DFT results

HfZrO4 [Pc, No. 7], Ga–Ta complex (Ga_Hf–Ta_Hf), polar orthorhombic phase, Hf and Zr in alternate (001) planes, charge -1, spin 1/2, about C1 symmetry, nucleus: Ga with 6 O at 1.94 to 2.24 Å, part of the defect, 3.69 Å from the atom with the most spin; HSE06 (remark: the isotropic part lacks core polarization); A_iso(⁶⁹Ga): 3.48 MHz; dipolar hyperfine coupling T(⁶⁹Ga) (A∥ = A_iso + 2T): 0.36 MHz
MgZn3Se4 [P-43m], As on Zn's site, an ordered alloy; r2SCAN; arsenic Bader net charge at a total defect charge of +2: 0.66 e; arsenic Bader net charge at a total defect charge of +1: 0.66 e; arsenic Bader net charge at a total defect charge of 0: 0.42 e; arsenic Bader net charge at a total defect charge of -1: 0.17 e
a-InGaZnO (In:Ga:Zn = 5:1:6), O atom (bonded to 2 In and 2 Zn; 2.63 Å from the defect) at interstitial H (charge -1; as H on metal; nearest metals Zn at 1.7 Å, In at 1.9 Å, Zn at 2.2 Å, Zn at 3.3 Å and Zn at 3.3 Å); r2SCAN (remark: not checked against measurements; a learned potential made the glass; usually not the lowest form at this charge; without the cell's charged background, about 0.2 eV higher per unit of positive charge; with the core hole its sign may differ); initial-state ΔBE(O 1s) vs. the O mean in the defect-free film: -0.42 eV; O 1s binding energy shift in the initial-state approximation, relative to the same atom without the defect: -0.69 eV
the product complex of the gas-phase protolysis PtH3F3 + H2 → PtH4F2 + HF, triplet; ωB97X-D3(BJ); Pt–F distance (bond broken in the reaction): 3.50 Å; Mayer bond order of the Pt–F bond broken in the reaction: 0.05; length of the H-H bond cleaved in the reaction: 3.25 Å; Mayer bond order of the H-H bond cleaved in the reaction: 0.00; Pt-H bond distance (bond that forms during the reaction): 1.62 Å; Mayer bond index of the Pt-H bond that the reaction creates: 0.74
initially bare tetragonal SrTiO3(001), TiO2-ended, after replacing 7.4 O per nm² by S, 1.21 nm² slab cell; r2SCAN+rVV10 (remark: a rebuilt layer, which a real surface needn't reach; from a provisional projection); S-Ti ICOHP (avg.), added S attached to 2 Ti: -4.16 eV; mean S-Ti bond order (ICOBI) for added S bonded to 2 Ti: 0.95
a-InGaZnO (In:Ga:Zn = 2:3:1), Zn atom (bonded to 4 O; 3.12 Å from the defect) at interstitial H (charge -1; as a hydroxyl; nearest metals In at 2.3 Å, Ga at 2.5 Å, Ga at 2.6 Å, Ga at 2.7 Å and Zn at 3.0 Å); r2SCAN (remark: such values missed their lab check; a learned potential made the glass; metals trap two of the electrons, and in HSE06 such forms are almost never as stable as charge +1; includes a lasting rearrangement of the glass); C_Q(⁶⁷Zn): -24.2 MHz; quadrupolar asymmetry: 0.68
amorphous ternary oxide containing indium and gallium in a mole ratio of 2 to 1, O atom (neighbours Ga at 1.90 Å (which has 4 O), In at 2.13 Å (5 O), In at 2.29 Å (6 O); 2.23 Å from the defect) at an O vacancy (charge +1; the missing O was bonded to 2 In and 1 Ga; nearest metals In at 2.0 Å, Ga at 2.0 Å, In at 2.0 Å, In at 3.5 Å and In at 3.9 Å); HSE06 on r2SCAN geometries (remark: a learned potential made the glass; the structure isn't a minimum in HSE06; it may ionize in a larger cell; this form is never the stable one in HSE06); l = 0 component of the spin population in the atom's PAW augmentation sphere: 0.006 electrons; atomic p spin population (PAW sphere): 0.047 electrons
initially bare Si(100), with buckled dimers (p(2×2)), after adding 8.5 F per nm², one impact of a neutral 25 eV Ar atom, incident along the normal, aimed at a point 0.1 Å from the highest Si atom, on a line that passes 0.78 Å from F 1.4 Å above the top and 0.10 Å from Si at the top, slab at 0 K, depths below the host's highest atom, negative above it; r2SCAN molecular dynamics (remark: one trajectory, not a mean); kinetic energy (KE) of the bombarding particle after 1.2 fs: 25.01 eV; kinetic energy (KE) of the bombarding particle after 7.1 fs: 24.86 eV; kinetic energy (KE) of the bombarding particle after 13 fs: 23.19 eV; kinetic energy (KE) of the bombarding particle after 20.4 fs: 13.63 eV; kinetic energy (KE) of the bombarding particle after 30.6 fs: 6.09 eV; kinetic energy (KE) of the bombarding particle after 52.7 fs: 0.46 eV
amorphous GeSe2 network, reaction Ge-Se + HBr → Ge-Br + H-Se of one molecule with one Ge-Se bond, one site picked for a low-lying product, d(Ge–Se) = 2.44 Å, ∠Ge–Se–Ge = 94°, attacked Ge bound to 2 Se, leaving Se to 2 Ge; transition-state theory on r2SCAN+rVV10 (remark: not checked against measurements; a learned potential made the glass; leaves out any barrier to the bond's final parting; no tunnelling or back reaction); log10 of the attempt frequency in s⁻¹ at 900 °C, including the zero-point energy factor: 12.8
Ga on Ag sites at the Σ9 (221)[1-10] STGB in fcc Ag, GB coverage of one Ga atom per 0.51 nm², uniaxial strain along the GB normal at 0 K with no lateral strain, 80-site bicrystal supercell, shortest dimension 5.8 Å, 14 Å between GBs, zero strain at the solute-free bicrystal length, positive in tension; RPBE; tensile stress at 12% strain: 4.9 GPa; tensile stress at 15% strain: 5.1 GPa
the reaction H2* + F* → HF* + H* on Si-terminated ZrSi2(021) (axes c < a < b); rev-vdW-DF2 (remark: this method missed its lab check); Ea relative to separately adsorbed reactants: 1.14 eV
dried amorphous SiO2, with strained, exposed Si and 1.4 free OH per nm², C atom (in C7H6O; bonded to H and 2 C; one of 5 alike) of reacted benzaldehyde (inserted into a surface Si-O bond), coverage 0.69 per nm²; HSE06 ΔSCF on r2SCAN+rVV10 geometries (remark: not checked against measurements; one small patch, and a learned potential made the glass; the surface is metastable, as it has a lower form; other products may be lower); core-level C 1s binding-energy shift (relative to C bonded to H and 2 C in gaseous benzaldehyde, a mean over 5 such atoms): -0.97 eV
the gas-phase dissociative electron attachment e⁻ + Ni(dmae)2 → Ni(dmae) + dmae⁻, dmae: 2-dimethylaminoethoxo; r2SCAN-D4//ωB97X-D3(BJ) (remark: not checked against measurements); thermochemical threshold Eth(0 K): 2.95 eV
β-Si3N4 [P63/m, No. 176], substitutional Re impurity at the Si site (Re_Si), charge 0, spin 1/2, about Cs symmetry, nucleus: Re with 5 N at 1.89 to 2.58 Å, part of the defect and with the most spin; HSE06; spin-up minus spin-down electron count in the atom's Voronoi cell: 0.710 electrons; local s-channel spin population (PAW-sphere projection): 0.007 electrons; PAW-sphere p spin population of the atom: 0.004 electrons; atomic d spin population ρd (PAW sphere): 0.712 electrons
reaction Ni(acac)2(g) + SiH(CH3)3(g) → Ni(s) + SiH3OC(CH3)(CHC(CH3)(O))(g) + 7/2 C2H4(g) + CO2(g), acac: acetylacetonate; rev-vdW-DF2 (remark: this method missed its lab check, putting depositions too far uphill); ΔEel for the reaction: 3.54 eV; thermodynamic driving force as ΔG of reaction at 200 °C, each gas at 1 bar: 0.63 eV; thermodynamic driving force as ΔG of reaction at 300 °C, each gas at 1 bar: 0.10 eV; thermodynamic driving force as ΔG of reaction at 400 °C, each gas at 1 bar: -0.43 eV
amorphous ternary oxide containing indium and gallium in a mole ratio of 1 to 2, Ga atom (bonded to 5 O; 3.02 Å from the defect) at an O vacancy (charge 0; the missing O was bonded to 3 Ga; nearest metals Ga at 1.5 Å, Ga at 1.5 Å, Ga at 2.4 Å, Ga at 3.0 Å and Ga at 3.0 Å); LAK on r2SCAN geometries (remark: such values missed their lab check; a learned potential made the glass); ⁷¹Ga C_Q: -6.9 MHz
α-Al2O3 (0001) (hydroxylated, bridging OH: 15.3 nm⁻²), surface O atom (bonded to H and 2 Al, and to Fe of the adsorbate; donating 2 H bonds to O; 0.1 Å above the adsorbate-free surface's top heavy atom) beside the adsorbed product of the step Fe(CO)5 → Fe(CO)4* + CO, coverage = 0.73/nm2; PBEsol ΔSCF on r2SCAN+rVV10 geometries (remark: its lab check passed, but had no case like this; the product may have lower forms; less sure, as electrons probably drifted into a level that the hole pulls down); O 1s core ionization energy (relative to the vacuum level of the surface with no adsorbate, calibrated using one experimental peak): 535.93 eV; O 1s relative binding energy (substrate line set to zero): 1.59 eV
hydroxylated monoclinic HfO2 (-111) facet with 2.3 terminal OH and 2.3 μ-OH groups per nm², C atom (bonded to H, 2 C and Ru; one of 5 alike) of intact adsorbed RuCpEt(CO)2, coverage = 0.76/nm2; r2SCAN+rVV10; internuclear distance of the carbon-hydrogen bond: 1.08 Å; shortest C–C bond length: 1.42 Å; max. C-C bond distance: 1.43 Å; internuclear distance of the carbon-ruthenium bond: 2.29 Å; vertical distance above the highest heavy atom of the adsorbate-free surface: 3.9 Å
vapor-phase ligand metathesis of GaF3 with SiCl4 giving GaClF2 and SiCl3F; transition-state theory with Eckart tunneling on ωB97M-V//ωB97X-D3(BJ) (remark: not checked against measurements; overstated, as the saddle lies below the reactants); log10 of the fraction of collisions leading to reaction at 100 °C (high-pressure limit): -3.3; log10 of the fraction of collisions leading to reaction at 200 °C (high-pressure limit): -3.6; log10 of the fraction of collisions leading to reaction at 300 °C (high-pressure limit): -3.8; log10 of the fraction of collisions leading to reaction at 400 °C (high-pressure limit): -4.0
the gas-phase oxidative addition Ir(Me-amd)(CO) + H2 → IrH2(Me-amd)(CO), Me-amd: N,N'-dimethylacetamidinate; ωB97M-V//ωB97X-D3(BJ); Eckart tunneling correction factor for the highest transition state at 100 °C: 1; Eckart tunneling correction factor for the highest transition state at 200 °C: 1; Eckart tunneling correction factor for the highest transition state at 300 °C: 1; Eckart tunneling correction factor for the highest transition state at 400 °C: 1
quartz-type GeO2, substitutional Mg impurity at the Ge site (Mg_Ge), q = +2, S = 2, approximate C1 symmetry; PBEsol on HSE06 geometries (remark: a lower, rearranged state exists; the ground state is unsure; another electronic state than HSE06's); sum of Ge atomic spin populations: -0.04 electrons; sum of Mg atomic spin populations: -0.01 electrons; sum of O atomic spin populations: 4.05 electrons
(01-12) face of α-AlF3 after addition of one AlF3 formula unit, reaction Al* + 3 F* + NH3(g) → AlF2(NH2)(g) + HF(g) at the added Al atom (originally bonded to 5 F), 1.92 nm² slab cell; rev-vdW-DF2//r2SCAN+rVV10 (remark: r2SCAN+rVV10 missed its lab check on which materials etch); overall reaction energy, normalized per atom removed: 3.68 eV
amorphous ternary oxide containing indium and gallium in a mole ratio of 3 to 1, 12 non-hydroxyl O atoms (those within 4 Å of the defect) at interstitial H (charge -1; as a hydroxyl; nearest metals In at 2.5 Å, In at 2.6 Å, In at 2.8 Å, In at 3.0 Å and In at 3.3 Å); r2SCAN (remark: not checked against measurements; a learned potential made the glass; it may ionize in a larger cell; metals trap two of the electrons, and in HSE06 such forms are almost never as stable as charge +1; without the cell's charged background, about 0.2 eV higher per unit of positive charge); average initial-state O 1s BE shift vs. the same atoms in the defect-free cell: -0.01 eV
amorphous Si2N2O network, reaction Si-N + CH3OH → Si-OCH3 + H-N of one molecule with one Si-N bond, one scissile bond (1.74 Å) chosen for a low-lying product state, attacked Si centre bound to 1 O and 3 N, leaving-group N bound to 3 Si at 115° and 121° to the scissile bond; rev-vdW-DF2 on r2SCAN+rVV10 geometries (remark: not checked against measurements; a learned potential made the glass; other bonds change too); E(pre-reaction complex) − E(empty glass) − E(free molecule): 0.04 eV